r2SCAN gives the 193Ir Mössbauer parameters of Y2RuIr [Fm-3m, No. 225] an isomer shift against Ir metal (Ir) of 1.35 mm/s and a quadrupole splitting (Ir) of 0.00 mm/s.
r2SCAN predicts that the 193Ir Mössbauer spectrum of Ta2IrSi2 [C2/m] has an isomer shift against Ir metal (Ir) of 0.18 mm/s.
r2SCAN predicts that the 193Ir Mössbauer spectrum of Gd5Ir2 [C2/c] has an isomer shift against Ir metal (Ir) of 2.80 mm/s.
r2SCAN predicts that the 193Ir Mössbauer parameters of Ca2IrSi2 [C2/m, No. 12] has an isomer shift against Ir metal (Ir) of 0.31 mm/s.